Crystal & Symmetry & System & Functional & Remark & Result \\
\hline
orthorhombic W$_{2}$C & Pbcn & - & HISS+SOC & - & D(E) averaged from about 0.4 eV below to about 0.4 eV above E$_{F}$ 0.371 states/eV per atom \\
tetragonal Nb$_{5}$Cu$_{4}$Si$_{4}$ & I4/m & - & LDA & - & D(E) averaged from about 0.4 eV below to about 0.4 eV above E$_{F}$ 0.344 states/eV per atom \\
A15 Cr$_{3}$Ge & - & tungsten at the chromium position, 1 of 24 replaced & PBEsol & - & D(E) averaged from about 0.4 eV below to about 0.4 eV above E$_{F}$ 0.744 states/eV per atom \\
Heusler-type Mn$_{3}$Si & - & zinc at the manganese position (next to 8 Mn), 1 of 24 replaced & r²SCAN & doubtful & D(E) averaged from about 0.4 eV below to about 0.4 eV above E$_{F}$ 0.689 states/eV per atom; spin polarization near E$_{F}$ 0.85 %; total spin moment m$_{s}$ of the cell 25.66 μB; maximum site-projected spin moment 2.779 μB \\